{"compound": "aqueous conversion of [Mg(NO3)(OH)(H2O)4] (octahedral, singlet, ligand bound by 1 O) to [Mg(NO3)(OH)(H2O)3] (octahedral, singlet, ligand bound by 2 O)", "system": "balanced by liquid water; ligand, in any protonation state: nitrate", "method": "ωB97M-V/SMD//B3LYP-D4 with no outer waters", "remark": "not checked against measurements", "change in standard Gibbs free energy at 25 °C [kJ/mol]": -3.7}
{"compound": "aqueous conversion of [Au(C3H2O4)2]⁻ (square planar, singlet, ligand bound by 4 carboxyl O) to [Au(C3H2O4)(C3H3O4)(OH)]⁻ (square planar, singlet, ligand bound by 3 carboxyl O, protonated at carboxyl O)", "system": "balanced by liquid water; ligand, in any protonation state: malonate", "method": "ωB97M-V/SMD//B3LYP-D4 with 12 explicit outer waters and a learned potential's vibrations", "remark": "not checked against measurements; unsure by about 10 kJ/mol", "change in standard Gibbs free energy at 25 °C [kJ/mol]": 1.0}
{"compound": "aqueous conversion of [Hf(C5H9NO2)(OH)4(H2O)] (octahedral, singlet, ligand bound by 1 carboxyl O, protonated at amine N) to [Hf(C5H8NO2)(OH)3(H2O)2] (pentagonal bipyramidal, singlet, ligand bound by 1 amine N and 1 carboxyl O)", "system": "balanced by liquid water; ligand, in any protonation state: L-prolinate", "method": "ωB97M-V/SMD//B3LYP-D4 with no outer waters", "remark": "not checked against measurements", "change in standard Gibbs free energy at 25 °C [kJ/mol]": 11.4}
{"compound": "aqueous conversion of [Sr(C2O4)(OH)(H2O)5]⁻ (distorted dodecahedral, singlet, ligand bound by 2 carboxyl O) to [Sr(C2O4)(OH)(H2O)6]⁻ (square antiprismatic, singlet, ligand bound by 1 carboxyl O)", "system": "balanced by liquid water; ligand, in any protonation state: oxalate", "method": "r2SCAN-D4/SMD//B3LYP-D4 with no outer waters", "remark": "not checked against measurements", "change in standard Gibbs free energy at 25 °C [kJ/mol]": 4.4}